formula	space group	system	theory	remark	result
TiIrSi2 (titanium iridium silicide)	-	(100)-oriented film, ~8 Å thick, indexed on the ordered crystal's axes, outermost Ir replaced by Pt	DFT-r2SCAN	-	density of electronic states g(E) within roughly 0.2 eV on either side of the Fermi level 0.525 states/eV per atom
NiAs-type IrSn	-	(10-10) surface plane, d_slab = 10.4 Å	DFT-PBE	-	density of electronic states g(E) within roughly 0.2 eV on either side of the Fermi level 0.456 states/eV per atom
fcc Ir	Fm-3m	(001) surface plane, d_slab = 9.7 Å	DFT-PBE	-	density of electronic states g(E) within roughly 0.2 eV on either side of the Fermi level 1.080 states/eV per atom
cubic CuRu3 intermetallic	Pm-3m	(111) surface plane, d_slab = 4.3 Å	vdW-DF-cx	-	density of electronic states g(E) within roughly 0.2 eV on either side of the Fermi level 1.428 states/eV per atom; spin polarization ratio near the Fermi energy 21.39 %; largest single-site spin moment (m_max) 0.297 Bohr magnetons
orthorhombic ordered Ta0.5Nb0.5N	Imm2	(100) surface plane, d_slab = 8.8 Å	DFT-PBEsol	-	density of electronic states g(E) within roughly 0.2 eV on either side of the Fermi level 0.528 states/eV per atom
TiTaNb2C4	P4mm	(110) surface, 4.4 Å film	DFT-r2SCAN	-	density of electronic states g(E) within roughly 0.2 eV on either side of the Fermi level 0.365 states/eV per atom
rhombohedral HfNb2VC4 (hafnium niobium vanadium carbide)	R3m	(11-20) surface plane, d_slab = 7.9 Å	DFT-PBE	-	density of electronic states g(E) within roughly 0.2 eV on either side of the Fermi level 0.420 states/eV per atom
hexagonal HfMoN2 (hafnium molybdenum nitride)	P-6m2	(11-20) surface plane, d_slab = 6.0 Å	BLYP	-	density of electronic states g(E) within roughly 0.2 eV on either side of the Fermi level 0.929 states/eV per atom
CoSi2 (cobalt silicide)	-	(110)-oriented film, ~9 Å thick, outermost Si replaced by Mo	DFT-PBEsol	-	density of electronic states g(E) within roughly 0.2 eV on either side of the Fermi level 0.944 states/eV per atom; spin polarization ratio near the Fermi energy -9.41 %; largest single-site spin moment (m_max) 0.194 Bohr magnetons
orthorhombic PdSi (palladium silicide)	Pmmn	-	DFT-PBEsol	-	density of electronic states g(E) within roughly 0.2 eV on either side of the Fermi level 0.247 states/eV per atom; Fermi-surface average of vF 7.270 10⁵ m/s
NiAs-type PtSb	-	(11-20) surface plane, d_slab = 10.6 Å	DFT-PBE	-	density of electronic states g(E) within roughly 0.2 eV on either side of the Fermi level 0.537 states/eV per atom
monoclinic BiInSb2Te6	Cm	-	DFT (LDA)	doubtful	density of electronic states g(E) within roughly 0.2 eV on either side of the Fermi level 0.085 states/eV per atom
trigonal PdSeTe	P3m1	-	DFT-PBEsol	-	density of electronic states g(E) within roughly 0.2 eV on either side of the Fermi level 0.443 states/eV per atom; Fermi-surface average of vF 6.170 10⁵ m/s
antifluorite Mg2Sn	Fm-3m	(110) surface plane, d_slab = 11.9 Å	PBE+D3(BJ)	doubtful	density of electronic states g(E) within roughly 0.2 eV on either side of the Fermi level 0.081 states/eV per atom
MnHgSSe	P3m1	-	DFT-PBE	doubtful	density of electronic states g(E) within roughly 0.2 eV on either side of the Fermi level 0.043 states/eV per atom; spin polarization ratio near the Fermi energy 44.45 %
HfZrGe2	Pmmn	(100) surface, 4.0 Å film	optB88-vdW	-	density of electronic states g(E) within roughly 0.2 eV on either side of the Fermi level 1.026 states/eV per atom